crystal	case	functional	remark	atoms-in-molecules (AIM) charge on Pd [e]	volume of the Bader basin of Pd [Å³]	local moment on the Pd atom [μ_B]	separation of the palladium atom from its closest neighbor [Å]
Pd_W in a-W64B20N16	site average	r2SCAN	a learned potential made the glass	-0.41	15.1	0	2.23